Eu4SeSTe2 (space group P4/mmm, No. 123) (1 + 1 superlattice) was studied in LDA (VWN), where its magnetic moment equals 3.5 μB/atom.

Within DFT (r2SCAN), CoNiPtCu3 intermetallic (space group P3m1, No. 156) (2 + 2 superlattice) is found to have a magnetic moment of 0.4 μB/atom.

Mn2S2TeSe (space group P2/m, No. 10) (2 + 2 superlattice) was studied in rev-vdW-DF2, where its magnetic moment equals 0.9 μB/atom.

Within PBE+rVV10L+U, a two-dimensional (2D) nanosheet of MnBi2Te4 (manganese bismuth telluride) (two layers, parallel, Te over Bi) is found to have a magnetic moment of 0.7 μB/atom.